Calculated properties

DFT-r2SCAN gives Heusler Pd2TiSn (Fm-3m) a formation enthalpy of -0.61 eV atom⁻¹.

DFT-r2SCAN predicts that Na$_{7}$Li (Pm$\bar{3}$, no. 200) has a net magnetization of 0.00 μ_B/atom.

r²SCAN+rVV10 predicts that KTiTe (P4/nmm, no. 129) has a formation enthalpy of -0.69 eV atom⁻¹.

DFT-r2SCAN gives Pd$_{3}$S (Cmcm, no. 63) a net magnetization of 0.00 μ_B/atom.

DFT-r2SCAN gives CuMo2O7 (P21) (remark: the magnetic order is undecided) a net magnetization of 0.10 μ_B/atom.

DFT-r2SCAN gives Y3FeAl3Ge2 (P-62m) a rigidity modulus of 72 GPa and a Young's modulus of 170 GPa.

DFT-r2SCAN predicts that MgMn$_{2}$Ni$_{4}$Sn (P4/mmm, no. 123) has a formation enthalpy of -0.21 eV atom⁻¹.

DFT-r2SCAN predicts that Sr$_{2}$RhAg (Fm$\bar{3}$m, no. 225) has a net magnetization of 0.00 μ_B/atom.

r²SCAN+rVV10 predicts that V4SeS7 (P63mc) has a maximum magnetic moment on an individual atom of 0.95 μ_B, a magnetization of 0.00 T and an E(lowest non-FM order) − E(FM) of -1 meV per magnetic atom.

DFT-PBE predicts that ErNiGe (Pnma, no. 62) has a formation enthalpy of -0.81 eV atom⁻¹.

r²SCAN+U gives Sr$_{3}$LaMn$_{2}$O$_{8}$ (Amm2, no. 38) (remark: the magnetic order is undecided) a net magnetization of 0.50 μ_B/atom.

DFT-r2SCAN predicts that ScAuIn (P$\bar{6}$2m, no. 189) (spin-restricted) has a bulk modulus of 104 GPa.

DFT-HSE06 predicts that magnesium hafnate (R$\bar{3}$, no. 148) has a formation enthalpy of -3.25 eV atom⁻¹.

DFT-r2SCAN predicts that Ag$_{2}$PdCl$_{6}$ (P312, no. 149) has a V/N of 23.1 A^3/atom.

DFT-PBE predicts that CrMo$_{2}$O$_{6}$ (P2$_{1}$/c, no. 14) has a maximum magnetic moment on an individual atom of 2.22 μ_B, a magnetization of 0.30 T, an abs(P(E$_{F}$)) of 13 % and an E(lowest non-FM order) − E(FM) of 9 meV per magnetic atom.

DFT-r2SCAN gives CoNi8In7 (Cm) (remark: the magnetic order is undecided) a maximum magnetic moment on an individual atom of 1.72 μ_B, a magnetization of 0.09 T and an abs(P(E$_{F}$)) of 11 %.